At the ωB97M-V/SMD//B3LYP-D4 with 12 explicit outer waters level, the dissociation of aqueous [Zr(C₃H₃O₄)(OH)(H₂O)₄]²⁺ into [Zr(C₃H₂O₄)(OH)(H₂O)₄]⁺ and H⁺ (ligand, in any protonation state: malonate) (remark: this method missed its lab check; the method's mean absolute error on like measurements is 1.6 log units) shows a pKa value at 25 °C of -0.8 and a standard-state reaction Gibbs free energy (25 °C) of -4.8 kJ mol⁻¹.

According to PBE0-D3(BJ)/SMD//B3LYP-D4 with no outer waters and a literature proton hydration energy, the aqueous equilibrium [Pd(C2H4NO2)(H2O)2]⁺ ⇌ [Pd(C2H4NO2)(OH)(H2O)] + H⁺ (ligand, in any protonation state: glycinate) (remark: the same calculation in ωB97M-V/SMD missed its lab check; the method's mean absolute error on like measurements is 4.1 log units; a structure keeps a stray imaginary mode) has a pKa value at 25 °C of 5.9.